Calculated properties

Compound  Symmetry  Case  Functional  Work function [eV]
hexagonal Ba2LaAg6  No. 191  (10-10) surface plane, film 21.6 angstroms in thickness  HSE  2.80
Pd5Ag  -  (010) slab, thickness t ≈ 12 Å  GGA-PBEsol  5.21
monoclinic Ca3YHf2As6  No. 12  (010) surface plane, film 17.8 angstroms in thickness  GGA-PBEsol  4.53
rhombohedral RuCo6  No. 148  (10-11) surface plane, film 12.4 angstroms in thickness  HSE  4.38
tetragonal ScZrTi2P2  No. 107  (100) surface plane, film 3.7 angstroms in thickness  N12  3.21
hexagonal Zr4GeC2As  No. 187  (11-20) surface plane, film 8.4 angstroms in thickness  r²SCAN  3.49
tetragonal CoNi5  No. 123  (101) surface plane, film 7.1 angstroms in thickness  GGA-PBEsol  4.73
monoclinic MgNi6In5  No. 12  (100) surface plane, film 19.6 angstroms in thickness  GGA-PBEsol  4.61
orthorhombic Mo2BC (molybdenum borocarbide)  No. 63  (100) surface plane, film 7.7 angstroms in thickness  GGA-PBEsol  4.47
orthorhombic Nb6Mo5Cu  No. 71  (001) surface plane, film 13.5 angstroms in thickness  r2SCAN+SOC  4.72
Ca4Zn3In  I4/mmm  (100) surface, 7.8 Å film  r2SCAN+D3(BJ)-ATM  3.29
tetragonal RhAu4  No. 87  (100) surface plane, film 9.5 angstroms in thickness  HSEsol  5.36
CaSc4Zn5  P4/mmm  (101) surface, 9.9 Å film  mBEEF  3.50
tetragonal HfZr5Ru4  No. 123  (110) surface plane, film 9.1 angstroms in thickness  r2SCAN+SOC  4.12
HfAu5Zn4  P4/mmm  (110) surface, 6.6 Å film  r²SCAN  4.53
rhombohedral La2SbSe  No. 166  (11-20) surface plane, film 11.1 angstroms in thickness  DFT-LDA  3.23